* tetragonal VHg$_{2}$Ga [P4/mmm]: r2SCAN meta-GGA a 4.083 Å, unit-cell parameter c 4.243 Å, ρ$_{calc}$ 12.25 g/cm3, ⟨d$_{NN}$⟩ 2.887 Å, mean Hg–neighbor distance (12 nearest neighbors) 2.925 Å
* tetragonal Ba$_{3}$IrO$_{7}$ [P4/mbm], (1 0 0) surface plane, 7.8 Å film: DFT (PBEsol) magnetization M 0.1 μ_B/atom